Simulation summary

Calculations on a (01-15) slab of LiNbO3-type O3PbZn with r2SCAN+rVV10 yield a specific surface energy of 1.4 J/m^2.
Calculations on a (10-13) slab of AlHfTi (#194) with r2SCAN meta-GGA yield a specific surface energy of 2.1 J/m^2.